Computed values

With r2SCAN+D3(BJ)-ATM, we obtain for Se-site Te in Mo$_{3}$VS$_{6}$Se$_{2}$ in Imm2, no. 44 (1 in 4) (remark: doubtful) a density of states within about 0.4 eV of the Fermi level of 0.328 states/eV per atom.

With r2SCAN, we obtain for Hf-site vanadium in hafnium silicate (HfSiO$_{4}$) in I4$_{1}$/amd, no. 141 (25% V) a net spin moment of the cell of 1 μB and a largest spin moment on one atom of 0.984 μB.